- subsurface interstitial O under the Si-terminated tetragonal WSi2(112) surface, the most weakly bound atom of an adsorbed layer of 4.8 O atoms/nm² (4 per cell), with the others left on the surface, most stable site up to 2.15 Å deep: BEEF-vdW on rescaled rev-vdW-DF2 geometries (remark: the same calculation in rev-vdW-DF2 missed its lab check on pure metals) energy relative to O on the surface 2.49 eV
- subsurface O_i beneath Al/Rh-terminated RhAl(110), oxygen overlayer of 5.3 atoms/nm² (4 per cell), most loosely bound atom at its most stable interstitial site 2.15–4.3 Å deep, others left adsorbed: r2SCAN+rVV10 on rescaled rev-vdW-DF2 geometries (remark: the same calculation in rev-vdW-DF2 missed its lab check on pure metals) energy relative to O on the surface 3.80 eV
- interstitial O in the subsurface of Al-terminated Al3Ta(110), oxygen overlayer of 4.3 atoms/nm² (3 per cell), most loosely bound atom at its most stable interstitial site 2.15–5 Å deep, others left adsorbed: RPBE on rescaled rev-vdW-DF2 geometries (remark: the same calculation in rev-vdW-DF2 missed its lab check on pure metals) energy relative to O on the surface 2.74 eV
- interstitial O in the subsurface of Si-terminated NiSi2(111), O coverage 5.9 atoms/nm² (3 per cell), most weakly bound atom at its most stable subsurface site within 2.58 Å of the surface, the rest staying adsorbed: r2SCAN+rVV10 on rescaled rev-vdW-DF2 geometries (remark: the same calculation in rev-vdW-DF2 missed its lab check on pure metals; the layer reconstructs the surface, and other reconstructions may be lower; a whole plane shifted sideways, so it may depend on the slab's size; reference state: metastable, as a structure with a displaced host atom lies lower) energy relative to O on the surface 1.16 eV
- interstitial O atom beneath the Rh(111) surface, oxygen overlayer of 10.6 atoms/nm² (6 per cell), most loosely bound atom at its most stable interstitial site 2.15–4.3 Å deep, others left adsorbed: BEEF-vdW on rescaled rev-vdW-DF2 geometries (remark: the same calculation in rev-vdW-DF2 missed its lab check on pure metals) energy relative to O on the surface 2.06 eV
- interstitial O in the subsurface of Si-terminated IrSi(011), axes b < a < c, the most weakly bound atom of an adsorbed layer of 5.1 O atoms/nm² (4 per cell), with the others left on the surface, most stable site up to 2.15 Å deep: RPBE on rescaled rev-vdW-DF2 geometries (remark: the same calculation in rev-vdW-DF2 missed its lab check on pure metals; the layer reconstructs the surface, and other reconstructions may be lower; a whole plane shifted sideways, so it may depend on the slab's size; metastable, as a structure with another adatom moved lies lower; reference state: metastable, as a structure with a displaced host atom lies lower) energy relative to O on the surface 1.22 eV
- interstitial O in the subsurface of Si-terminated CoSi2(111), oxygen overlayer of 4.0 atoms/nm² (2 per cell), most loosely bound atom at its most stable interstitial site 2.58–5.16 Å deep, others left adsorbed: rev-vdW-DF2 (remark: this method missed its lab check on pure metals; the thin clean slab is slightly more stable with its upper planes slid; a whole plane shifted sideways, so it may depend on the slab's size) energy relative to O on the surface 1.40 eV
- subsurface interstitial O under the Si-terminated PtSi(011) surface, axes b < a < c, the most weakly bound atom of an adsorbed layer of 10.1 O atoms/nm² (8 per cell), with the others left on the surface, most stable site up to 2.37 Å deep: r2SCAN+rVV10 on rescaled rev-vdW-DF2 geometries (remark: the same calculation in rev-vdW-DF2 missed its lab check on pure metals; a host atom moved far off its site; metastable, as a structure with a displaced host atom lies over 1 eV lower; reference state: metastable, as a structure with a displaced host atom lies over 1 eV lower) energy relative to O on the surface -0.41 eV
- subsurface O_i beneath Co/Si-terminated CoSi(100), O in its lowest-energy position at 2.15–4.3 Å depth, 1.3 atoms nm⁻²: rev-vdW-DF2 (remark: this method missed its lab check on pure metals) energy relative to O on the surface 3.32 eV